First-principles data

Formula	Symmetry	Case	Method	Remark	Result
ReRh2	Cmcm	-	r²SCAN+rVV10	-	V/N 13.8 A^3/atom
MnCo2Sn3	Cmmm	+2% biaxial strain in the (100) plane, other dimensions held	r²SCAN	doubtful: the cells may be in different spin or electronic states, so their differences needn't come from the stated change; without LO-TO splitting	highest phonon wavenumber at q = 0 (without LO–TO splitting) 235 1/cm
lithium tetracyanoborate	P-43m	-	LDA	-	calculated band gap 6.37 eV
intermetallic FePd3Al4	P4/mmm	-	SOGGA	-	E_form -0.77 eV per atom
Cd2Ge2AsP3	C2	-	HSE	-	calculated lowest direct band-gap energy E_dir 1.355 eV
dihafnium silicide	I4/mcm	+1.2% (001) biaxial strain	BEEF-vdW	without LO-TO splitting	highest phonon wavenumber at q = 0 (without LO–TO splitting) 341 1/cm
intermetallic RhIrNi2Al4	Pmm2	-	GGA-PBEsol	-	lowest optical phonon frequency at Γ (imaginary shown as negative) 74.94 1/cm; electron-phonon coupling strength λ 0.311; electron MFP at 300 K 18.42 nm
CsZnP	P-6m2	-	GGA-PBEsol	-	Debye temperature derived from elastic moduli 256.0 K
intermetallic V4CrNi	P4/mmm	-	LDA (VWN)	-	calculated band gap 0.00 eV
intermetallic IrPt2Ni	Pmmm	-	r²SCAN	doubtful	Hill shear modulus 86.74 GPa; Hill Young's modulus E_H 234.6 GPa; ν_VRH 0.352; longitudinal wave speed c_L in a polycrystal 4.478 km/s; transverse elastic wave velocity in the polycrystal 2.140 km/s; Debye temperature derived from elastic moduli 296.9 K
intermetallic V3Ni2	I4/mmm	-1% [001] uniaxial strain	MEAM (force field)	-	energy relative to the unstrained structure 1.043 meV/atom; tension-positive uniaxial stress -2.626 GPa
BaSbAs	Amm2	-	r²SCAN+SOC	-	calculated band gap 0.00 eV
strontium calcium arsenide SrCa2As2	P-3m1	under biaxial strain of +2.4% in the (0001) plane, other dimensions fixed	HSE	-	calculated band gap 2.10 eV
LiCu2VSe2S2	P2	-	GGA-PBEsol	doubtful	electron effective mass m* 2.59 mₑ
intermetallic Au4Al3	I4/mmm	-	r²SCAN+SOC	-	E_form -0.39 eV per atom
strontium manganese oxide Sr2MnO3	Immm	-	GGA-PBEsol	-	lowest optical phonon frequency at Γ (imaginary shown as negative) 126.5 1/cm